- the reaction MoOF3* → MoOF2* + F* on Mo(110) precovered with 10.7 O per nm², 1.12 nm² cell: rev-vdW-DF2 (remark: this method missed its lab check on clean surfaces' barriers; the layer rearranges into a higher form than its reference, and a lower one may exist; an adsorbed state may be short-lived; the layer has a lower arrangement that the search missed) activation barrier for the back reaction starting from separately adsorbed products 0.98 eV